DFT results

Calculations on RbAuPb3 (I4mm) with r2SCAN+rVV10 yield a relative area of the {001} form in the equilibrium morphology of 4.3 %. With r2SCAN+rVV10, we obtain for Cu2HgSnTe4 (I-42m) a relative area of the {001} form in the equilibrium morphology of 12.9 %.